Computed values

HSE12 gives the lutetium silver oxide Lu3AgO6 (space group P-1) a θD from elastic constants of 407.1 K. HSE06 predicts that the Au-Ag-In compound Au4AgIn (space group C2/m) (uniaxial strain ∥ [001]: +1.6%, transverse dimensions constant) (remark: without LO-TO splitting) has a highest Γ-point phonon frequency of 139 cm^-1. PBEsol predicts that Ca2SeS2 (space group C2/m) has a cell volume per atom of 23.1 A^3/atom. GFN1-xTB (tight binding) predicts that 3R-WS2 (space group R3m) (+3.6% shear strain between [11-20] and [1-100]) has a calculated band gap Eg of 1.82 eV. In experiments on unstrained WS2 (3R, R3m), the optical gap is 2.07 eV. HSE06 predicts that the scandium nickel fluoride ScNiF6 (space group R-3) (remark: without LO-TO splitting) has a highest Γ-point phonon frequency of 650 cm^-1. PBEsol predicts that lead dioxide (space group I4/m) (uniaxial strain ε = -1.5% along [110]) has a wavenumber of the lowest-lying optical phonon at the Brillouin zone centre (negative if imaginary) of 46.48 cm^-1. LDA predicts that ZrGa (space group P4/mmm) has an E_f of -0.59 eV atom⁻¹. DD-RSH-CAM gives the magnesium cadmium zinc telluride MgCdZn2Te4 (space group I-42m) a calculated Eg (direct) of 2.458 eV. GFN1-xTB (tight binding) predicts that Al4PAs3 (space group Pm) has a cell volume per atom of 21.5 A^3/atom. MACE-MPA-0 (machine-learned potential) gives the magnesium cadmium vanadium oxide MgCdVO4 (space group Cm) a bulk elastic modulus of 110 GPa. r2SCAN predicts that MgHg4STe4 (space group I-4m2) (+1.5% biaxial strain parallel to (001)) (remark: doubtful: the gap is so narrow that the bands may be crossed or inverted) has a calculated Eg (direct) of 0.127 eV. BEEF-vdW gives vanadium ditelluride (space group R3m) a net magnetization of 0.33 μB/atom. PBEsol predicts that the V-Pd-Zn compound VPd2Zn (space group Fmmm) has a cell volume per atom of 13.9 A^3/atom. MS-B86bl gives the titanium platinum silicide Ti2PtSi2 (space group P4/mbm) a density of electronic states g(E) within roughly 0.2 eV on either side of the Fermi level of 0.595 states/eV per atom. EAM (force field) gives NiAgCu2 (space group P2/m) a cell volume per atom of 13.3 A^3/atom. r2SCAN gives the Mg-Pt-Al compound MgPt2Al (space group P4/mmm) (remark: without LO-TO splitting) a highest Γ-point phonon frequency of 340 cm^-1.